Formula	Symmetry	System	Functional	Result
Sr3Al2SnO9	P-3m1, #164	-	r2SCAN+D3(BJ)	enthalpy of formation -2.77 eV/atom
Hf2Zr7	P-62m	-	r2SCAN+SOC	electronic DOS in a window of about ±0.4 eV centered on the Fermi energy 1.029 states/eV per atom
SrPdSb	P63/mmc	-	r2SCAN+rVV10	electronic DOS in a window of about ±0.4 eV centered on the Fermi energy 0.690 states/eV per atom
Pt2AgGa2	P4/mbm, #127	-	optB88-vdW	calculated bandgap energy 0.00 eV
Ti10VSb5	C2	-	N12	electronic DOS in a window of about ±0.4 eV centered on the Fermi energy 1.105 states/eV per atom
La2VIr4Si3	P-4m2, #115	-	HSE	electronic DOS in a window of about ±0.4 eV centered on the Fermi energy 0.400 states/eV per atom; spin polarization near the Fermi level -6.33 %; maximum atom-resolved spin moment 1.491 Bohr magnetons
Rb2OsF6	Fm-3m	neutral Os vacancy, 36-atom cell	HSE	electronic DOS in a window of about ±0.4 eV centered on the Fermi energy 0.152 states/eV per atom; spin polarization near the Fermi level 100 %; total spin magnetic moment of the cell 8 Bohr magnetons; maximum atom-resolved spin moment 1.732 Bohr magnetons
PtPd6Au2	C2/m	(100) surface, 8.3 Å film	HSE	work function 5.14 eV
Ti5CrRh4	P4/mmm	-	GGA-PBEsol	unit-cell parameter a 2.982 angstrom; lattice constant c 15.97 angstrom; density ρ 8.220 g/cc; mean NN distance 2.618 angstrom; shortest interatomic distance 2.553 angstrom
Ti2AlN	P63/mmc, #194	rhodium substituting for aluminum (Rh_Al), 12.5% Rh doping	r²SCAN	electronic DOS in a window of about ±0.4 eV centered on the Fermi energy 0.432 states/eV per atom
Ca4In3	R-3, #148	neutral vacant calcium site (Va_Ca) (next to 8 Ca and 6 In), 28-atom simulation cell	GGA-PBEsol	electronic DOS in a window of about ±0.4 eV centered on the Fermi energy 0.573 states/eV per atom
PdNi4AlP	P4/mmm	-	r²SCAN	unit-cell parameter a 3.618 angstrom; lattice constant c 6.357 angstrom